Simulation summary

Formula  Space group  Functional  Result
monoclinic Al<sub>2</sub>ZnPt<sub>8</sub>  C2/m  r²SCAN  mean Bader charge on platinum atoms -0.65 e; mean Bader charge on zinc atoms 0.74 e; mean Bader charge on aluminum atoms 2.24 e
La3Ga4Al7  C2/m  r²SCAN  mean Bader charge on lanthanum atoms 1.26 e; mean Bader charge on gallium atoms -1.53 e; mean Bader charge on aluminum atoms 0.33 e
orthorhombic Au<sub>2</sub>Ir<sub>2</sub>La<sub>5</sub>  Cmce  r²SCAN  mean Bader charge on lanthanum atoms 1.36 e; mean Bader charge on iridium atoms -1.88 e; mean Bader charge on gold atoms -1.52 e
YPt2In7  I4/mmm  r²SCAN  mean Bader charge on yttrium atoms 1.48 e; mean Bader charge on platinum atoms -1.36 e; mean Bader charge on indium atoms 0.18 e